Calculated properties

According to DFT-HSE06, oxygen interstitial (O_i) in amorphous Ga-Zn oxide with Ga:Zn = 1:1 (at a site where it rests at charge 0 as a peroxide ion, with O bonded to Zn at 1.99 Å, Ga at 2.01 Å, and O bonded to Ga at 1.89 Å) (remark: a learned potential made the glass; not checked against measurements, and a related check on crystals missed; one site in one model; includes a lasting rearrangement of the glass) has a transition level ε(2−/0) measured from the VBM of 1.56 eV.

According to transition-state theory on r2SCAN+rVV10, the reaction C6H6N* + H* → aniline at a full inhibitor layer of aniline (bound by aniline + OH* → C6H6N* + H2O; 3.6 per nm²) on OH-terminated wz-CoO(0001), 5.7 bridge-bonded OH per nm², a model for cobalt's native oxide (surface cell area 1.40 nm²) (remark: this method missed its lab check on layers' densities and losses; other bonds change too) has an Arrhenius activation energy of the gaseous product's desorption step, 250 °C of 1.27 eV, a log10 of the product desorption prefactor in s⁻¹ (250 °C) of 18.2 and a log10(k$_{des}$/s⁻¹) of the gaseous product at 250 °C of 5.9.

According to r2SCAN+rVV10, gallium-doped zinc blende Al$_{0.67}$Sc$_{0.33}$N, 33.3 at.% on the cation sublattice (σ = 0, single SQS configuration, Sc$_{16}$Al$_{16}$Ga$_{16}$N$_{48}$) (remark: not checked against measurements) has an energy relative to the wurtzite-type (B4) structure of 77.8 meV per formula unit.

According to HSE06 on r2SCAN geometries, an added Cu atom in borophosphosilicate glass, 3 B + 2 P per 14 Si (lowest-energy site per supercell, averaged over supercells) (remark: not checked against measurements; the glass is a bond-switching model) has a transition level ε(+/2+) measured from the VBM of 1.04 eV and a transition level ε(−/+) measured from the VBM of 4.82 eV.

At the r2SCAN-D4//PBE0-D3(BJ) level, the gas-phase reaction SiCl3OH → SiCl3O + H (remark: not checked against measurements) shows a Δ$_r$H(298 K) of 491.5 kJ/mol.

According to ωB97M-V//ωB97X-D3(BJ), gaseous TaCl (name: tantalum monochloride) (remark: a ground state's spin is unsure) has a quintet–triplet electronic energy gap (E$_Q$ − E$_T$) of 0.30 eV.

According to HISS, V_O near the a-Al$_2$O$_3$/bixbyite-In$_2$O$_3$(001) interface (0.0 Å into the bixbyite In2O3 from interface 1, total charge +2, reaction: H in the O vacancy + H on a nearby anion → the vacancy + H2) (remark: one path at one site in one model; not checked against measurements) has a forward energy barrier of 1.38 eV, an E$_{TS}$ − E$_{FS}$ of 0.14 eV and a reaction energy ΔE$_r$ (E$_{FS}$ − E$_{IS}$) of 1.24 eV.

At the transition-state theory on r2SCAN+rVV10 (no better than guessing on published processes) level, the initial uptake of SiCl4 with no inhibitor on clean Si(100)-p(2×2) with buckled dimers vs. amorphous Al$_2$O$_3$ with 7.2 OH/nm² (at 10 Pa precursor) (remark: this method missed its lab check on sticking probabilities; first steps on ideal surfaces, not a film's selectivity; one patch of a glass that a learned potential made; the slab has a lower form; this approach missed its lab check on selectivity; uptake on Al2O3 may be too high; uptake on bare Si may be too low) shows a log10 uptake rate ratio (bare Si to Al$_2$O$_3$) at 400 °C of -3.3, a log10 uptake rate ratio (bare Si to Al$_2$O$_3$) at 500 °C of -2.9 and a log10 uptake rate ratio (bare Si to Al$_2$O$_3$) at 600 °C of -2.5.

At the LAK on r2SCAN geometries level, an O atom (bonded to 1 In, 1 Ga and 1 Zn at 1.80 to 2.10 Å) in InGaZnO$_4$ in a low-density amorphous state at 5.24 g/cm³ (non-defective cell, melt-quench realization 2) (remark: such values missed their lab check; a learned potential made the glass) shows an electric quadrupole coupling constant C_Q of the O-17 nucleus of 4.49 MHz.

According to DFT-HSE06, a Cu interstitial defect in alpha-alumina (charge +2, spin 1/2, about Ci symmetry, nucleus: O with 4 Al at 1.89 to 2.08 Å and 1 Cu at 2.06 Å, 2.06 Å from the atom with the most spin, mean of 2 alike) has an oxygen-17 hyperfine interaction tensor eigenvalue closest to zero of 2.86 MHz, a ¹⁷O A-tensor eigenvalue of intermediate magnitude of 4.58 MHz, a largest-magnitude principal value of the ¹⁷O hyperfine tensor of 4.77 MHz and a core correction A$_{1c}$ to the ¹⁷O Fermi-contact hyperfine coupling of -0.44 MHz.

According to DFT-r2SCAN, interstitial N segregated to the Al$_3$Sc(111)/α-quartz SiO$_2$(0001) interface with O termination of the SiO$_2$ (A = 0.87 nm² per solute, coincidence lattice of 3:4 surface meshes, azimuthal rotation 30°, SiO$_2$ strained by 1.7% and 1.7%) (remark: not checked against measurements; an idealized interface, with no sites tried inside the SiO2; the partner has distorted; a lower structure may exist) has a lowest segregation energy relative to an interstitial site in bulk Al$_3$Sc (negative = favored) of -1.86 eV.

At the DD-r2SCAN level, Mg on Al's site next to a vacancy of Al in wurtzite AlN (space group P63mc) (in its lowest form at each charge) (remark: the spin is unsure; not checked against measurements) shows a minimum principal component of the elastic dipole tensor for q = 0 (positive = expansive) of 12.0 eV, a middle principal value of the elastic dipole tensor P$_{ij}$ at q = 0 (positive = expands the crystal) of 16.0 eV and a largest principal value of the elastic dipole tensor in charge state 0 (positive for lattice expansion) of 16.0 eV.